DFT results

Calculations on Ga4AsBi3 (space group I-42m) with PBEsol yield a lowest Γ-point phonon frequency excluding acoustic modes (imaginary reported as negative) of 35.06 cm-1.
Calculations on TaVGe4 (space group C2/m) (pressure: 5 GPa) with r2SCAN yield a lowest Γ-point phonon frequency excluding acoustic modes (imaginary reported as negative) of 140.2 cm-1.
With PBEsol, we obtain for Ti2YS (space group R3m) (on the lattice of Ti2InS) a lowest Γ-point phonon frequency excluding acoustic modes (imaginary reported as negative) of 80.25 cm-1.
With PET-OMat-S (machine-learned potential), we obtain for La2CaSe3 (space group P-3m1) a lowest Γ-point phonon frequency excluding acoustic modes (imaginary reported as negative) of 80.99 cm-1.